First-principles data

Within DFT-r2SCAN, interstitial C at the Σ5 (310)[001] symmetric tilt grain boundary in θ-CuAl2 (areal solute density 2.2 atoms/nm²) (remark: may include another fault beside the boundary) is found to have a nearest-neighbor C-Al distance (shortest) of 1.98 angstrom, a net atomic charge of the C solute from Bader analysis of -3.12 e and a solute-induced expansion normal to the boundary (relative to the clean boundary) of 0.13 angstrom.
H diffusion along the coherent interface of Rh(111) with Ru(0001) (matched at 1:1 surface cells, rotated by 0°, Ru strained by -0.6% and -0.6%) was studied in DFT-PBEsol (remark: the same calculation in r2SCAN missed its lab check; an idealized interface), where its ΔE_seg (reference: most stable solute site in bulk Rh, negative = segregation favored) equals -0.04 eV.
Within DFT-PBEsol, a 6-atom Pt cluster on β-Si3N4(10-10) with 4.5 NH2 and 4.5 NH per nm² (lowest form found, unreacted with the surface) (remark: the same calculation in r2SCAN+rVV10 missed its lab check; a lower flat form between the capping groups may have been missed; rests on an intact structure that is metastable against reacting with the surface; the flat form isn't level) is found to have a formation energy per atom with respect to bulk metal of 1.76 eV, an energy cost of dividing into two surface-bound clusters with 4 and 2 atoms of 2.97 eV and an energy cost of dividing into two surface-bound clusters with 3 and 3 atoms of 1.86 eV.
Within TASK on r²SCAN geometries, CdTe (F-43m) with Al replacing 3.12% of the Cd atoms (4.5×10²⁰ cm⁻³) (periodic doping, neutral charge state, lattice vectors held at pristine r2SCAN+rVV10 values, SOC off) (remark: not checked against measurements; the sampled k-points may miss some valleys) is found to have an E_F − E_CBM of the pure host at equal electron concentration with a homogeneous compensating background charge of 0.888 eV.